Simulation summary

* As1 La1 Pt1 [P6₃/mmc, No. 194]: DFT-PBEsol density of states within about 0.4 eV of the Fermi level 0.377 states/eV per atom
* Ba1 Os1 P2 Rh1 [I4̄m2, No. 119]: DFT-HSE06 density of states within about 0.4 eV of the Fermi level 0.291 states/eV per atom
* Mo1 Ti1 [Pmmn, No. 59]: r²SCAN+rVV10 density of states within about 0.4 eV of the Fermi level 1.095 states/eV per atom
* Nb2 Pd1 [Fmmm, No. 69]: DFT-HSE06 density of states within about 0.4 eV of the Fermi level 0.586 states/eV per atom
* N4 Ru1 Ti1 Zr2 [P2₁/m, No. 11], neutral N vacancy (next to 3 Ti and 3 Zr), 32-atom host supercell: DFT-PBEsol density of states within about 0.4 eV of the Fermi level 0.327 states/eV per atom
* Al3 Cu2 Rh1 Zr3 [P31m, No. 157], neutral Al vacancy, 27-atom host supercell: mTASK density of states within about 0.4 eV of the Fermi level 0.573 states/eV per atom
* Fe1 Mo1 V2 [P4/mmm, No. 123]: DFT-PBEsol density of states within about 0.4 eV of the Fermi level 0.868 states/eV per atom
* Au1 Ga4 Ge3 Sr2 [P4̄m2, No. 115], neutral Xe at an interstitial site, 40-atom host supercell: DFT-r2SCAN density of states within about 0.4 eV of the Fermi level 0.274 states/eV per atom
* Fe1 Ir1 Rh1 V1 [I4̄m2, No. 119], Al substituting for Fe, sublattice concentration 1/8: DFT-PBEsol (remark: doubtful) density of states within about 0.4 eV of the Fermi level 0.862 states/eV per atom, spin polarisation near the Fermi level -1.28 %, net spin moment of the cell 2.587 μB, largest spin moment on one atom 2.399 μB
* Cr2Ir9Ni [P4/mmm], neutral Ni-on-Cr antisite, 48-atom cell: r²SCAN+rVV10 (remark: doubtful) density of states within about 0.4 eV of the Fermi level 0.832 states/eV per atom, spin polarisation near the Fermi level 17.04 %, net spin moment of the cell 0.902 μB, largest spin moment on one atom 2.335 μB
* CrRhPtPd [P4mm], V substituting for Cr, 1 in 8: HSEsol density of states within about 0.4 eV of the Fermi level 0.508 states/eV per atom, spin polarisation near the Fermi level 0.74 %, net spin moment of the cell 1.264 μB, largest spin moment on one atom 2.976 μB
* Sb1 Se1 Zr1 [C2/m, No. 12], Ge substituting for Sb, sublattice concentration 1/10: DFT-HSE06 density of states within about 0.4 eV of the Fermi level 0.172 states/eV per atom
* TaWMo2 [P4/mmm], neutral W vacancy, 32-atom cell: DFT-HSE06 density of states within about 0.4 eV of the Fermi level 0.500 states/eV per atom
* Co1 La1 [P6₃/mmc, No. 194]: SOGGA density of states within about 0.4 eV of the Fermi level 0.825 states/eV per atom, spin polarisation near the Fermi level -5.12 %, largest spin moment on one atom 0.699 μB
* Al7 Cr1 [Fm3̄m, No. 225]: rev-vdW-DF2 density of states within about 0.4 eV of the Fermi level 0.522 states/eV per atom, spin polarisation near the Fermi level -3.80 %, largest spin moment on one atom 2.622 μB
* SrCaRh2Ge2 [P4mm], Cd substituting for Ca, 1 in 4: MS0 density of states within about 0.4 eV of the Fermi level 0.462 states/eV per atom
* Co2 Mo1 Ru7 [Cm, No. 8], neutral Ru vacancy (site 7 of 7), 30-atom host supercell: optPBE-vdW density of states within about 0.4 eV of the Fermi level 1.109 states/eV per atom
* Al1 Au4 Mg1 Pd6 [Amm2, No. 38]: r²SCAN-L density of states within about 0.4 eV of the Fermi level 0.314 states/eV per atom
* O1 Sc3 [R3̄c, No. 167]: DFT-PBEsol density of states within about 0.4 eV of the Fermi level 1.103 states/eV per atom
* Ge1 Sc1 Zn1 [P6₃/mmc, No. 194]: HISS density of states within about 0.4 eV of the Fermi level 0.144 states/eV per atom
* La2CoNiN [P4/mmm]: N12 density of states within about 0.4 eV of the Fermi level 0.700 states/eV per atom
* Mn1 Mo1 Ni14 [P4/mmm, No. 123]: DFT-PBEsol density of states within about 0.4 eV of the Fermi level 1.490 states/eV per atom, spin polarisation near the Fermi level -17.26 %, largest spin moment on one atom 2.977 μB
* Au7 In1 Sb2 Sn2 [Fmmm, No. 69], Ga substituting for Au (6-fold site), sublattice concentration 1/14: rev-vdW-DF2 density of states within about 0.4 eV of the Fermi level 0.420 states/eV per atom
* ordered InSbSe₀.₅Te₂.₅ [Cm, No. 8], neutral In interstitial, 30-atom host supercell: SOGGA density of states within about 0.4 eV of the Fermi level 0.314 states/eV per atom